Simulation summary

gas-phase dissociative electron attachment e⁻ + GaEtCl2 → GaEtCl⁻ + Cl by PBE0-D3(BJ)//ωB97X-D3(BJ) (remark: not checked against measurements) -> thermochemical threshold energy at 0 K 2.55 eV
the gas-phase dissociative electron attachment e⁻ + NbO(NH2)3 → NbO(NH2)2⁻ + NH2 by ωB97M-V//ωB97X-D3(BJ) (remark: not checked against measurements; a structure keeps a stray imaginary mode) -> thermochemical threshold energy at 0 K 3.37 eV
F⁻ formation from gaseous ReF₅ by electron-induced ion-pair dissociation, leaving ReF₄⁺ by PBE0-D3(BJ)//ωB97X-D3(BJ) (remark: not checked against measurements) -> thermochemical threshold energy at 0 K 10.50 eV
the gas-phase dissociative electron attachment e⁻ + CHF2Br → CHF2⁻ + Br by r2SCAN-D4//ωB97X-D3(BJ) (remark: not checked against measurements) -> thermochemical threshold energy at 0 K 2.42 eV
gas-phase dissociative ionization e⁻ + YMeCl2 → YMeCl⁺ + Cl + 2 e⁻ by B2GP-PLYP-D3(BJ)//ωB97X-D3(BJ) (remark: not checked against measurements) -> thermochemical threshold energy at 0 K 11.47 eV
the gas-phase dissociative electron attachment e⁻ + AsHBr → AsH⁻ + Br by PBE0-D3(BJ)//ωB97X-D3(BJ) (remark: not checked against measurements) -> thermochemical threshold energy at 0 K 1.66 eV
the gas-phase dissociative ionization e⁻ + SiH2(AsH3) → SiH(AsH3) + H⁺ + 2 e⁻ by r2SCAN-D4//ωB97X-D3(BJ) (remark: not checked against measurements) -> thermochemical threshold energy at 0 K 16.67 eV
the gas-phase dissociative ionization e⁻ + RhMe(CO)4 → Rh(CO)4 + CH3⁺ + 2 e⁻ by ωB97M-V//ωB97X-D3(BJ) (remark: not checked against measurements) -> thermochemical threshold energy at 0 K 11.78 eV
Cl⁻ formation from gaseous LaCl₃(NH₃) by electron-induced ion-pair dissociation, leaving LaCl₂(NH₃)⁺ by B2GP-PLYP-D3(BJ)//ωB97X-D3(BJ) (remark: not checked against measurements) -> thermochemical threshold energy at 0 K 7.27 eV
the gas-phase dissociative ionization e⁻ + Ni(CO)3(SMe2) → Ni(CO)3⁺ + Me2S + 2 e⁻ by ωB97M-V//ωB97X-D3(BJ) (remark: not checked against measurements; far from the other functionals; the double hybrid and the other functionals disagree) -> thermochemical threshold energy at 0 K 8.30 eV
the gas-phase dissociative electron attachment e⁻ + SnH3(iPr) → SnH2(iPr)⁻ + H by r2SCAN-D4//ωB97X-D3(BJ) (remark: not checked against measurements) -> thermochemical threshold energy at 0 K 1.33 eV
gas-phase ion-pair formation e⁻ + GaH3(SMe2) → GaH3⁻ + Me2S⁺ + e⁻ by ωB97M-V//ωB97X-D3(BJ) (remark: not checked against measurements) -> thermochemical threshold energy at 0 K 9.03 eV
gas-phase dissociative ionization e⁻ + AlCl(OEt) → Al(OEt)⁺ + Cl + 2 e⁻ by ωB97M-V//ωB97X-D3(BJ) (remark: not checked against measurements) -> thermochemical threshold energy at 0 K 11.56 eV
gas-phase ion-pair formation e⁻ + SiMe3(OH) → SiMe2(OH)⁺ + CH3⁻ + e⁻ by B2GP-PLYP-D3(BJ)//ωB97X-D3(BJ) (remark: not checked against measurements) -> thermochemical threshold energy at 0 K 10.05 eV
dissociative (e,2e) ionization of gas-phase In(PH₃) to PH₃⁺ and neutral In by PBE0-D3(BJ)//ωB97X-D3(BJ) (remark: not checked against measurements) -> thermochemical threshold energy at 0 K 9.89 eV
dissociative electron capture by gaseous NCl₂ to give NCl⁻ and atomic chlorine by r2SCAN-D4//ωB97X-D3(BJ) (remark: not checked against measurements) -> thermochemical threshold energy at 0 K 1.44 eV
gas-phase dissociative ionization e⁻ + InMe(NEt2) → In(NEt2)⁺ + CH3 + 2 e⁻ by r2SCAN-D4//ωB97X-D3(BJ) (remark: not checked against measurements) -> thermochemical threshold energy at 0 K 7.36 eV
gas-phase ion-pair formation e⁻ + SiCpH → SiCp⁺ + H⁻ + e⁻ by r2SCAN-D4//ωB97X-D3(BJ) (remark: not checked against measurements) -> thermochemical threshold energy at 0 K 7.39 eV
gas-phase DEA reaction WO₂S + e⁻ → WOS + O⁻ by ωB97M-V//ωB97X-D3(BJ) (remark: not checked against measurements; a ground state's spin is unsure; spin-contaminated) -> thermochemical threshold energy at 0 K 4.78 eV
gas-phase dissociative ionization e⁻ + SnMe2(NH2)2 → SnMe2(NH2) + NH2⁺ + 2 e⁻ by ωB97M-V//ωB97X-D3(BJ) (remark: not checked against measurements) -> thermochemical threshold energy at 0 K 14.33 eV
gas-phase dissociative ionization e⁻ + MgHEt → MgH⁺ + C2H5 + 2 e⁻ by B2GP-PLYP-D3(BJ)//ωB97X-D3(BJ) (remark: not checked against measurements) -> thermochemical threshold energy at 0 K 9.31 eV
gas-phase dissociative ionization e⁻ + RuCp(SiH3)(CO) → RuCp(SiH3) + CO⁺ + 2 e⁻ by PBE0-D3(BJ)//ωB97X-D3(BJ) (remark: not checked against measurements) -> thermochemical threshold energy at 0 K 16.95 eV
dissociative electron ionisation of an isolated FeBr₂(CO) molecule giving neutral FeBr(CO), Br⁺ and 2 outgoing electrons by B2GP-PLYP-D3(BJ)//ωB97X-D3(BJ) (remark: not checked against measurements) -> thermochemical threshold energy at 0 K 14.35 eV
e + TiO(OH) → O + Ti(OH)+ + 2e (dissociative ionization, gas phase) by r2SCAN-D4//ωB97X-D3(BJ) (remark: not checked against measurements; an electronic state is unsure) -> thermochemical threshold energy at 0 K 13.48 eV
the gas-phase dissociative electron attachment e⁻ + SnOCl → SnO + Cl⁻ by r2SCAN-D4//ωB97X-D3(BJ) (remark: not checked against measurements) -> thermochemical threshold energy at 0 K -1.48 eV
the gas-phase dissociative electron attachment e⁻ + AuMe2 → AuMe + CH3⁻ by r2SCAN-D4//ωB97X-D3(BJ) (remark: not checked against measurements) -> thermochemical threshold energy at 0 K 1.28 eV
gas-phase dissociative electron attachment e⁻ + Te(NMe2)(OH) → Te(NMe2) + OH⁻ by ωB97M-V//ωB97X-D3(BJ) (remark: not checked against measurements) -> thermochemical threshold energy at 0 K 1.01 eV
ion-pair production in the gas phase (e + Ge(NH₂)₃ → Ge(NH₂)₂⁺ + NH₂⁻ + e) by r2SCAN-D4//ωB97X-D3(BJ) (remark: not checked against measurements) -> thermochemical threshold energy at 0 K 9.45 eV
dissociative electron ionisation of an isolated YCl₃(C₂H₄) molecule giving neutral YCl₂(C₂H₄), Cl⁺ and 2 outgoing electrons by B2GP-PLYP-D3(BJ)//ωB97X-D3(BJ) (remark: not checked against measurements) -> thermochemical threshold energy at 0 K 17.75 eV
the gas-phase dissociative ionization e⁻ + SeCl(NEtMe) → Se(NEtMe) + Cl⁺ + 2 e⁻ by PBE0-D3(BJ)//ωB97X-D3(BJ) (remark: not checked against measurements) -> thermochemical threshold energy at 0 K 15.55 eV
the gas-phase dissociative ionization e⁻ + SF → S + F⁺ + 2 e⁻ by CCSD(T)//ωB97X-D3(BJ) (remark: not checked against measurements) -> thermochemical threshold energy at 0 K 20.87 eV
e + WF₆ → F + WF₅+ + 2e (dissociative ionization, gas phase) by B2GP-PLYP-D3(BJ)//ωB97X-D3(BJ) (remark: not checked against measurements) -> thermochemical threshold energy at 0 K 14.06 eV